1. rhombohedral Ti4W4C5 (R3m), Hf_Ti defect (3-fold site), 1/8 substitution: DFT (PBEsol) substitution energy 0.23 eV
2. scheelite-type barium tungstate, Zr_W defect, 1/8 substitution: DFT (PBEsol) substitution energy 3.14 eV
3. trigonal TaSn3S8 (P-3m1), Se_S defect (site 4 of 4), 1/24 substitution: BEEF-vdW (remark: doubtful: it includes the strain energy of another functional's geometry) substitution energy 0.27 eV
4. BiN9 (P-1), C substituting for N (site 1 of 9), 1 in 36: PBEsol+D3(BJ) (remark: doubtful: it includes the strain energy of another functional's geometry) substitution energy 2.74 eV
5. 6H-barium ruthenate, Rb_Ba defect (site 1 of 2), 1/6 substitution: r2SCAN+rVV10 substitution energy 3.40 eV
6. rhombohedral Mg2AuZn3 (R-3m), Cd_Mg defect, 1/8 substitution: HSE06 hybrid DFT (remark: doubtful: it includes the strain energy of another functional's geometry) substitution energy 0.39 eV
7. rhombohedral beta-CuCNS, Se_Cu defect, 1/16 substitution: DFT-LDA (remark: doubtful: it includes the strain energy of another functional's geometry) substitution energy 2.52 eV
8. gamma-MoC (P-6m2), Ca substituting for Mo, 1 in 18: PET-OMat-S (machine-learned potential) substitution energy 4.29 eV